Simulation summary

formula; space group; case; functional; result
monoclinic TlNbOI4; C2, No. 5; substitutional Zr on the Nb site; derived from HSE06 and from a hydrogen-like model (on r2SCAN+rVV10's band mass); energy distance of the dopant acceptor level from the valence or conduction band edge, whichever is closer 0.03 eV
tetragonal DyNi47Cu16; I4/mmm, No. 139; -; r²SCAN; ΔH_f 0.1 eV atom⁻¹
tetragonal DyPt4As3; P4/mmm, No. 123; -; r²SCAN; "theoretical density 13.05 g/cm3; decomposition energy (negative if stable) 335 meV/atom; N(E_F) 0.49 per eV per atom"
trigonal AlSiTe3; P-31m, No. 162; -; HSE; calculated band gap 1.8 eV